Simulation summary

tetragonal WSi2 (I4/mmm), neutral oxygen in an interstitial position, 27-atom simulation cell, Si-rich chemical potentials / DFT-r2SCAN (remark: doubtful: it includes the strain energy of another functional's geometry) / E_f: 1.77 eV
Ga1 In2 O6 Sc1 (R3), neutral native gallium interstitial, 40-atom cell, chemical potentials of the pure elements / DFT-PBEsol / E_f: 4.18 eV
ordered Ge0.5Si2.5C (Amm2), neutral hydrogen in an interstitial position, 32-atom cell, chemical potentials of the pure elements / optB86b-vdW (remark: doubtful: it includes the strain energy of another functional's geometry) / E_f: 1.07 eV
GeSSe, neutral S-on-Se antisite in a sheet, 36-atom cell, from the pure elements / MACE-MPA-0 (machine-learned potential) / E_f: -0.19 eV
defect chalcopyrite MnGa2S4, neutral gallium vacancy (site 2 of 2), 35-atom cell, chemical potentials of the pure elements / RPBE (remark: doubtful: it includes the strain energy of another functional's geometry) / E_f: 3.63 eV
AgCuAl2 (Pmmm), neutral Ag vacancy, 32-atom cell, from the pure elements / DFT-r2SCAN / E_f: 0.11 eV
Ge1 Mo1 Si1 (Pnma), neutral hydrogen in an interstitial position, 24-atom cell, chemical potentials of the pure elements / DFT-PBE (remark: doubtful: it includes the strain energy of another functional's geometry) / E_f: 0.84 eV
Ca1 Si2 Zn2 (Imm2), neutral silicon vacancy (4-fold site), 25-atom cell, chemical potentials of the pure elements / optB88-vdW (remark: doubtful: it includes the strain energy of another functional's geometry) / E_f: 0.36 eV
TaWTiN3 (P3), neutral W vacancy, 36-atom cell, from the pure elements / DFT-PBEsol / E_f: 3.28 eV
marcasite-type CuSe2, neutral hydrogen in an interstitial position, 24-atom simulation cell, Se-rich chemical potentials / DFT-PBEsol / E_f: 0.57 eV
ordered Zr0.5Hf0.5SSe (P-3m1), neutral antisite zirconium on the hafnium sublattice, 24-atom cell, chemical potentials of the pure elements / PBE+D3(BJ) / E_f: -0.03 eV
ordered Si0.5Ge2.5N4 (Pm), neutral nitrogen vacancy (site 7 of 8), 28-atom cell, chemical potentials of the pure elements / SevenNet-l3i5 (machine-learned potential) / E_f: 3.76 eV
C2 Co3 Mg2 Ni3 (P-4m2), neutral antisite cobalt on the magnesium sublattice (next to 4 Co and 8 Ni), 40-atom cell, chemical potentials of the pure elements / PET-OMat-S (machine-learned potential) / E_f: 1.85 eV
CdI2-type MgCl2, neutral magnesium vacancy, 27-atom simulation cell, Cl-rich chemical potentials / rev-vdW-DF2 / E_f: 1.67 eV
Na2 S1 (Pnma), neutral native sodium interstitial, 24-atom simulation cell, S-rich chemical potentials / PBE+D3(BJ) (remark: doubtful: it includes the strain energy of another functional's geometry) / E_f: 3.67 eV
SnSi3 (R3m), neutral Cu interstitial, 28-atom cell, Si-rich / DFT-r2SCAN / E_f: 1.52 eV
hexagonal Li3Sb (P63/mmc), neutral native antimony interstitial, 24-atom simulation cell, Sb-rich chemical potentials / MACE-MPA-0 (machine-learned potential) / E_f: 0.54 eV
Si2CGe (P3m1), neutral C-on-Si antisite (3-fold site), 36-atom cell, from the pure elements / DFT-PBE / E_f: 4.64 eV
Hf1 S2 Se2 Sn1 (P3m1), neutral tin vacancy, 24-atom cell, chemical potentials of the pure elements / DFT (LDA) (remark: doubtful: it includes the strain energy of another functional's geometry) / E_f: 3.00 eV
Re2C (P63/mmc), neutral O interstitial, 24-atom cell, C-rich / revTPSS (remark: doubtful: it includes the strain energy of another functional's geometry) / E_f: 3.14 eV
S4 Sn1 Zr1 (Pc), neutral antisite tin on the zirconium sublattice, 24-atom cell, chemical potentials of the pure elements / DFT-PBEsol / E_f: 4.22 eV
ordered In0.2Al0.8P0.6As0.4 (Cm), neutral native aluminum interstitial, 30-atom cell, chemical potentials of the pure elements / DFT-r2SCAN / E_f: 3.47 eV
In3Al2P2As3 (Cm), neutral Al vacancy (site 2 of 2), 30-atom cell, from the pure elements / r²SCAN+D4 (remark: doubtful: it includes the strain energy of another functional's geometry) / E_f: 4.66 eV
HfZr2TiN4 (R3m), neutral Ti vacancy, 32-atom cell, from the pure elements / DFT-PBEsol / E_f: 3.53 eV
GeSi4 (Cm), neutral Ge vacancy (site 1 of 2), 30-atom cell, Ge-rich / DFT-PBEsol / E_f: 3.29 eV
ordered ZrSSe0.5Te0.5, neutral sulfur vacancy (site 1 of 2) in a sheet, 36-atom cell, chemical potentials of the pure elements / DFT-PBE / E_f: 3.16 eV
Si3 Ti5 (P63/mcm), neutral titanium vacancy (15-fold site), 32-atom simulation cell, Si-rich chemical potentials / SevenNet-l3i5 (machine-learned potential) / E_f: 2.03 eV
ordered AlP0.5As0.5 (R3m), neutral aluminum vacancy (next to 1 As and 3 P), in-plane biaxial strain of -1%, (0001) orientation (pseudocubic {111}), 28-atom simulation cell, elemental phases as reference / DFT-PBEsol / E_f: 4.85 eV
Cr1 Si1 Te3 (R-3), neutral native chromium interstitial, 30-atom cell, chemical potentials of the pure elements / rVV10 / E_f: 1.61 eV
Al3 As1 Sb2 (P3m1), neutral antisite aluminum on the antimony sublattice (site 1 of 4), 48-atom cell, chemical potentials of the pure elements / DFT-PBE (remark: doubtful) / E_f: 1.94 eV
Na1 O4 Pd3 (Pm-3n), neutral palladium vacancy, 32-atom cell, chemical potentials of the pure elements / DFT-PBE / E_f: 2.59 eV
Ce1 Hf1 O4 (C2/c), neutral antisite cerium on the hafnium sublattice, 24-atom cell, chemical potentials of the pure elements / MACE-MPA-0 (machine-learned potential) / E_f: 0.68 eV